Simulation summary

ZrPd2Al5, (100) film, about 10 Å thick (on the ordered crystal's own axes), with Cd for the outermost Al; HISS; computed band gap: 0.0 eV
SrMgAl3Si (space group P3m1, no. 156); hybrid DFT (HSE06); computed band gap: 0.0 eV